First-principles data

PBE run on InGaNAs in R3m, (11-20) surface, 3.8 Å film finished: ionization potential = 5.37 eV
revTPSS run on As₄Ga₅P(11-20) surface in R3m, rhombohedral, 7.9 Å thick film (remark: doubtful: it includes the strain energy of another functional's geometry) finished: surface formation energy = 0.60 J/m^2
LDA run on Ag₂CuIn₈Ni in P422, tetragonal (remark: doubtful: it includes the strain energy of another functional's geometry) finished: mixing enthalpy with respect to I422 AgCuIn₄ and I422 AgNiIn₄ = -0.808 meV per atom
PBE run on FeNiTlS2 in I-4m2, (100) surface, 3.7 Å film (remark: not the ground state) finished: density of states N(E) averaged over approximately E_F ± 0.2 eV = 0.703 states/eV per atom, spin polarization around the Fermi energy = -40.48 %, largest on-site spin moment = 2.025 μ_B